bare MgO(100), ligand transfer O* + Hacnac → O-H* + acnac* (acnac = 4-iminopent-2-en-2-olate), which hands acnac to a top Mg atom (originally bonded to 5 O), 1.41 nm² cell / r²SCAN+rVV10 / ΔZPE of activation from the adsorbed state: -0.12 eV / ZPE correction to the transition-state energy (vs. separated reactants): -0.11 eV / zero-point correction to the adsorption energy before reaction: 0.01 eV
gas-phase dissociative ionization e⁻ + MoEtCl4 → MoCl4 + C2H5⁺ + 2 e⁻ / CCSD(T)//ωB97X-D3(BJ) (remark: not checked against measurements; some of this molecule's thresholds have a large triples correction) / 0 K thermochemical limit for the reaction: 9.16 eV
TaN [Fm3̄m], randomly distributed substitutional Cl on N sites, 12.0 defects per 100 lattice sites, i.e. 24% of the N sublattice / DFT-PBEsol (remark: the perfect host distorts too; the lattice partly rebuilt itself on relaxing; a cell changed shape, which a film might not allow; not fully relaxed) / electronic density of states at the Fermi energy, N(E_F): 0.35 states/(eV atom)
reaction CH₃NHCH₂CH₂N(CH₃)CH₃* → CH₃N(CH₃)CH₂CH₂NCH₃* + H* on NiAl(100) / non-spin-polarized r²SCAN+rVV10//rev-vdW-DF2 (remark: the same calculation in rev-vdW-DF2 missed its lab check; these minima needn't be the lowest) / E_a (forward, from the last local minimum before the TS): 0.796 eV / reverse barrier from the local minimum just after the transition state: 1.157 eV